| formula | symmetry | functional | DOS within ~0.2 eV of EF [states/eV per atom] |
|---|---|---|---|
| BiInY6O2 | Fm-3m | DFT-LDA | 0.854 |